bare Si0.5Ge0.5(100), with buckled dimers (p(2×2)), N atom (in C4H12NSi; bonded to 2 C and Si, and to Si of the surface) of reacted SiMe2(NMe2)2 (split into C4H12NSi (on Ge and Si) and C2H6N (on Si)), coverage 0.82 per nm²
functional: PBEsol ΔSCF on r²SCAN+rVV10 geometries
remark: not checked against measurements; one random arrangement of the alloy; other products may be lower
ΔBE(N 1s) relative to N bonded to 2 C and 1 Si in Me2Si(NMe2)2(g): 1.34 eV

bare (0001)-oriented ruthenium surface, surface Ru atom (bonded to 9 Ru, and to Cl of the adsorbate; level with the adsorbate-free surface's top heavy atom; one of 4 alike) beside the adsorbed product of the step WCl5 → WCl4* + Cl*, coverage 0.99 per nm²
functional: r²SCAN+rVV10
remark: the product may have lower forms
smallest bond length d(Ru–Ru): 2.56 Å
longest Ru–Ru bond length: 2.76 Å
r(Ru_surf–Cl_ads): 2.47 Å